Computed values

Task: estimate the HSE06 result for Cu at a substitutional site (Cu_Si) in c-silicon (charge -2, spin 1/2, about Cs symmetry, nucleus: Si with 1 Cu at 2.31 Å and 3 Si at 2.34 to 2.37 Å, with the most spin).
Answer: local spin population from Voronoi analysis 0.236 electrons, atomic s spin population ρ_s (PAW sphere) 0.028 electrons and N_p↑ − N_p↓ in the atom's PAW sphere 0.087 electrons